First-principles data

Q: What does PBEsol (partly with r2SCAN force constants) + T-matrix and Boltzmann transport give for As on O's site in ZnInGaO4 in R3m (ordered model, (1 Ga + 3 Zn)-coordinated O site, charge -1, no free-carrier scattering, 1e20 defects/cm³, averaged over directions) (remark: the same calculation in r2SCAN missed its lab check on dopants that give free carriers; the defect's scattering is probably a little low; the change in the bonds probably reaches beyond the atoms calculated; the real, disordered material conducts heat much less well; probably a little high, from the phonon mesh)?
A: The relative decrease in lattice thermal conductivity κL at 300 K is 29 % and the increase in thermal resistivity at 300 K is 18 m K/kW.

Task: estimate the PBEsol (partly with r2SCAN force constants) + T-matrix and Boltzmann transport result for interstitial Mg in alpha-Ga2O3 in R-3c (charge +2, no free-carrier scattering, 1e20 defects/cm³, averaged over directions) (remark: the same calculation in r2SCAN missed its lab check on dopants that give free carriers; the defect's scattering is probably a little low).
Answer: relative decrease in lattice thermal conductivity κL at 300 K 19 % and increase in thermal resistivity at 300 K 15 m K/kW